Simulation summary

Al2NiLi (space group Fm-3m)
functional: r2SCAN
width of the transparency window above the lowest plasmon: 0.00 eV
hyperbolic window width ΔE: 0.00 eV
C* value in CIELAB colour space: 21
color coordinate L*: 67
red–green coordinate a*: -10
CIE 1976 colour parameter b*: -18

Ti2O3 (space group Immm)
functional: r2SCAN+rVV10
width of the transparency window above the lowest plasmon: 1.92 eV
hyperbolic window width ΔE: 0.74 eV
C* value in CIELAB colour space: 18
color coordinate L*: 75
red–green coordinate a*: -6
CIE 1976 colour parameter b*: 17

YKI3 (space group P6_322)
functional: r2SCAN+rVV10
width of the transparency window above the lowest plasmon: 3.16 eV
hyperbolic window width ΔE: 1.16 eV
C* value in CIELAB colour space: 2
color coordinate L*: 34
red–green coordinate a*: 1
CIE 1976 colour parameter b*: -2

KLi5Sn2 (space group R-3m)
functional: r2SCAN
width of the transparency window above the lowest plasmon: 0.00 eV
hyperbolic window width ΔE: 0.00 eV
C* value in CIELAB colour space: 16
color coordinate L*: 59
red–green coordinate a*: -12
CIE 1976 colour parameter b*: -10

AcB6 (space group Im-3m)
functional: r2SCAN
width of the transparency window above the lowest plasmon: 0.00 eV
hyperbolic window width ΔE: 0.00 eV
C* value in CIELAB colour space: 12
color coordinate L*: 90
red–green coordinate a*: -7
CIE 1976 colour parameter b*: 9